Calculations on TiAl3-type Ga3Nb (spin-restricted) with DFT-r2SCAN yield a density of 8.00 g/cm^3, an E_coh of 4.09 eV atom⁻¹ and a D(E_F) of 0.147 per eV per atom.
Calculations on AlZnON [Pca21, No. 29] with DFT-r2SCAN yield a density of 4.61 g/cm^3, a formation energy with respect to competing phases of 9 meV per atom and an E_coh of 4.86 eV atom⁻¹.
With DFT-r2SCAN, we obtain for Ga2TeSe2 [I41md] a density of 4.84 g/cm^3, a formation energy with respect to competing phases of -18 meV per atom and an E_coh of 3.22 eV atom⁻¹.
Calculations on DyFe5Al7 [Imm2] with DFT-r2SCAN yield a density of 5.57 g/cm^3, a formation energy with respect to competing phases of -4 meV per atom and a D(E_F) of 0.38 per eV per atom.
Calculations on MnTeS [P3m1, No. 156] with r2SCAN+rVV10 yield a density of 5.44 g/cm^3, a formation energy with respect to competing phases of 153 meV per atom, an E_coh of 3.60 eV atom⁻¹ and a D(E_F) of 0.36 per eV per atom.
In experiments on Cs2Mg(SO4)2·6H2O (P21/c), the density is 2.676 g/cm³ (293 K). With r2SCAN+U+rVV10, we obtain for Cs2Mg(SO4)2·6H2O [P21/c, No. 14] a density of 2.79 g/cm^3 and a formation energy with respect to competing phases of -6 meV per atom.
Calculations on CeLaN2 [R-3m, No. 166] with DFT-r2SCAN yield a density of 7.35 g/cm^3, a formation energy with respect to competing phases of -4 meV per atom, an E_coh of 5.99 eV atom⁻¹ and a D(E_F) of 0.57 per eV per atom.
With r2SCAN+U+rVV10, we obtain for SnTi3O8 [Cmmm, No. 65] a density of 5.00 g/cm^3 and a formation energy with respect to competing phases of 26 meV per atom.
Calculations on Sn2Rb2O3 [R-3m, No. 166] with r2SCAN+rVV10 yield a density of 4.76 g/cm^3, a formation energy with respect to competing phases of -53 meV per atom and an E_coh of 4.04 eV atom⁻¹.
With DFT-r2SCAN, we obtain for Bi2Pd3S2 [I213, No. 199] a density of 9.02 g/cm^3, a formation energy with respect to competing phases of -2 meV per atom, an E_coh of 3.64 eV atom⁻¹ and a D(E_F) of 0.22 per eV per atom.
In experiments on FeSi (P213), the density is 6.16 g/cm³ (X-ray). With DFT-r2SCAN, we obtain for epsilon-FeSi [P213] a density of 6.35 g/cm^3, a formation energy with respect to competing phases of -18 meV per atom, an E_coh of 4.94 eV atom⁻¹ and a D(E_F) of 0.33 per eV per atom.
Calculations on Pd3MnO8 [P2/m, No. 10] with DFT-r2SCAN yield a density of 6.85 g/cm^3, a formation energy with respect to competing phases of 19 meV per atom and an E_coh of 3.99 eV atom⁻¹.
With DFT-r2SCAN, we obtain for Rh2LaP2 [P4/nmm, No. 129] a density of 7.96 g/cm^3, a formation energy with respect to competing phases of 2 meV per atom, an E_coh of 5.55 eV atom⁻¹ and a D(E_F) of 0.50 per eV per atom.
Calculations on GaNd2Te [Cmcm, No. 63] with DFT-r2SCAN yield a density of 6.87 g/cm^3, a formation energy with respect to competing phases of 18 meV per atom and a D(E_F) of 0.51 per eV per atom.
Calculations on Mo3Zn2O8 [P63mc, No. 186] with r2SCAN+U yield a density of 6.35 g/cm^3 and a formation energy with respect to competing phases of 94 meV per atom.
Calculations on Tl2S3 [Cc, No. 9] with r2SCAN+rVV10 yield a density of 6.50 g/cm^3, a formation energy with respect to competing phases of 8 meV per atom and an E_coh of 3.05 eV atom⁻¹.